First-principles data

hybrid DFT (HSE06) predicts that a single oxygen vacancy near the interface between (100)-oriented orthorhombic HfO2 and the amorphous SiO2 beneath it (orthorhombic HfO2, 4.5 Å from interface 2, Hf CN = 3) (remark: one site in one model; this method missed its lab check) has an isotropic HFCC (177Hf) of the atom with the largest spin population, charge state +1 of 207.6 MHz.